First-principles data

r2SCAN predicts that near-interface W_Ga in an a-HfO2/a-InGa3Zn2O8 stack (4.0 Å into the amorphous InGa3Zn2O8 from interface 1) (remark: one site in one model; one charge is only metastable; the glass itself may hold the carrier; includes a wider rearrangement of the stack; the same calculation in HSE06 missed its lab check) has a Fermi level above the amorphous InGa3Zn2O8 VBM at which charge states +3 and +2 have equal formation energy of 2.28 eV.
HSE06 gives Br hopping between interstitial positions in HZO (Pc) (an ordered alloy, path: the lowest for long-range travel along one line, charge +1) (remark: a rival form or path lies close; not checked against measurements) a ΔP_min, lowest principal value of the transition-state elastic dipole tensor less the orientational average of the ground-state one (P > 0 for expansion) of -14.7 eV, a second-largest eigenvalue of the migration dipole tensor P_sad − ⟨P_gs⟩, ground state averaged over its orientations, positive sign for dilation of -7.1 eV and a largest eigenvalue of ΔP_ij = P_ij(saddle) − ⟨P_ij(ground state)⟩ averaged over orientations (positive for lattice expansion) of 17.3 eV.
ωB97M-V//ωB97X-D3(BJ) gives the gas-phase dissociative electron attachment e⁻ + AlMe(iPr) → Al(iPr) + CH3⁻ (remark: not checked against measurements) a thermochemical reaction threshold ΔE(0 K) of 1.75 eV.
r2SCAN predicts that an O atom (neighbours Ga at 1.92 Å (which has 4 O), Zn at 1.96 Å (4 O), In at 2.09 Å (5 O); 1.95 Å from the defect) at an O vacancy (charge +1; the missing O was bonded to 1 In, 2 Ga and 1 Zn; nearest metals Ga at 1.7 Å, Zn at 1.9 Å, In at 2.5 Å, Ga at 2.7 Å and Ga at 3.0 Å) in amorphous In-Ga-Zn-O (In:Ga:Zn = 1:3:6) (remark: a learned potential made the glass; it may ionize in a larger cell; this form is never the stable one in HSE06) has a spin-up minus spin-down s-electron count in the atomic PAW sphere of 0.011 electrons and an atomic p spin population (PAW sphere) of 0.031 electrons.